First-principles data

## K2CsAs (space group Fm-3m)
HSE06 results
calculated band gap: 1.57 eV

## B2S3 (space group I213)
r²SCAN results
calculated band gap: 1.48 eV
observed: B2S3 (phase not stated): band gap = 3.7 eV

## AlBiO3 (space group Pnma)
HSE06 results
calculated band gap: 3.47 eV

## Fe2MgSr (space group Cmcm)
r²SCAN results
calculated band gap: 0.00 eV

## NbNi2Si (space group Pnma)
r²SCAN results
calculated band gap: 0.00 eV

## Fe2O3 (space group Imma)
HSE06 results
calculated band gap: 2.56 eV
observed: Fe2O3 (α, corundum type, R-3c): band gap = 2.1 eV

## SnHgMn2 (space group C2/m)
HSE06 results
calculated band gap: 0.00 eV

## BaCsSi2NH6F22 (space group P1), start: HSE06
GW (G₀W₀@HSE06) results
calculated band gap: 11.32 eV

## SrCuIn5 (space group P4/nmm)
r²SCAN results
calculated band gap: 0.00 eV

## V8La7O24 (space group P1)
r²SCAN results
calculated band gap: 0.14 eV

## CrVO5P (space group C2/c)
HSE06 results
calculated band gap: 2.02 eV

## Cd2SeI2 (space group P-3m1)
HSE06 results
calculated band gap: 1.78 eV

## Ba2ZnSb2 (space group Ibam)
HSEsol results
calculated band gap: 0.73 eV

## SrW3 (space group Immm)
r²SCAN results
calculated band gap: 0.00 eV

## TiP2Se6 (space group R3)
r2SCANh results
calculated band gap: 2.00 eV

## PdBiLaS5 (space group P2_1)
r2SCAN+rVV10 results
calculated band gap: 0.80 eV

## Rh2SbTe6 (space group R-3)
r²SCAN results
calculated band gap: 0.00 eV